DFT results

crystal & symmetry & case & functional & remark & result \\
\hline
HgCd$_{2}$O$_{3}$ & R$\bar{3}$m, rhombohedral & valence-band holes & r²SCAN with spin–orbit coupling & The undoped crystal's own electrons and holes change the coefficient by 10 μV/K or more up to 10¹⁹ per cm³ at 600 K and up to 10²⁰ at 900 K, and the second set's often at heavier doping and lower temperature too. Those values, of which some even have their sign reversed, hang on the gap, and on giving electrons and holes the same relaxation time. r2SCAN usually makes a gap too narrow. HSE06 gives these bands a gap of 1.35 eV & 300 K Seebeck coefficient when doped to 1e+18 carriers per cubic centimeter 723 μV/K; 300 K Seebeck coefficient when doped to 1e+19 carriers per cubic centimeter 525 μV/K; 300 K Seebeck coefficient when doped to 1e+20 carriers per cubic centimeter 329 μV/K; 300 K Seebeck coefficient when doped to 1e+21 carriers per cubic centimeter 146 μV/K \\
ZnAlAsSe & R3m & holes & HSE06 with spin–orbit coupling & - & 300 K Seebeck coefficient when doped to 1e+18 carriers per cubic centimeter 423 μV/K; 300 K Seebeck coefficient when doped to 1e+19 carriers per cubic centimeter 241 μV/K; 300 K Seebeck coefficient when doped to 1e+20 carriers per cubic centimeter 118 μV/K; 300 K Seebeck coefficient when doped to 1e+21 carriers per cubic centimeter 44 μV/K \\
NbO-type tungsten mononitride & - & - & PBEsol with spin–orbit coupling & - & superconducting critical temperature T$_{c}$ at μ* = 0.10 3.5 K; superconducting critical temperature T$_{c}$ at μ* = 0.16 1.3 K \\
stephanite (Ag$_{5}$SbS$_{4}$) & - & - & HSE06 with spin–orbit coupling & - & thermoelectric power of the undoped crystal parallel to the a axis at 900 K -320 μV/K; S$_{b}$ (undoped, 900 K) -818 μV/K; Seebeck coefficient along c at zero doping and T = 900 K -657 μV/K \\
BaLaCuO$_{4}$ & I4mm, tetragonal & - & r²SCAN and HSE06 & - & static dielectric constant ε$_{0}$ 25.1 \\
Zn2WMoN4 & P-6m2 & - & HSE06 & - & ε$_{inf}$ 11.9; RI 3.44; birefringence Δn 0.843; below-gap reflectance 0.302; electronic dipole polarizability 14.7 Å³ per formula unit \\
monoclinic LaAgP₄O₁₂ & P2₁/c & - & r2SCAN & - & enthalpy of formation -2.46 eV atom⁻¹ \\
Be2SiO4 & R-3 & electrons & HSE06 with spin–orbit coupling & - & 900 K Seebeck coefficient when doped to 1e+18 carriers per cubic centimeter -549 μV/K; 900 K Seebeck coefficient when doped to 1e+19 carriers per cubic centimeter -352 μV/K; 900 K Seebeck coefficient when doped to 1e+20 carriers per cubic centimeter -168 μV/K \\